DFT results

Crystal, Space group, Method, Result
La2NiHfS5, "Cmc21, No. 36", DFT (r2SCAN), average La Bader charge 1.86 e; average Ni Bader charge 0.25 e; average Hf Bader charge 2.06 e; average S Bader charge -1.21 e
Mg2Pt9Bi, "P4/mmm, No. 123", DFT (r2SCAN), average Mg Bader charge 1.66 e; average Pt Bader charge -0.49 e; average Bi Bader charge 1.05 e